Calculated properties

Q: What does HSE06 give for Sn2SiGeSe6 [R3] (remark: doubtful: it includes the strain energy of another functional's geometry)?
A: The ΔE_mix vs. R-3 SnGeSe3 and R-3 SnSiSe3 is 15.79 meV/atom.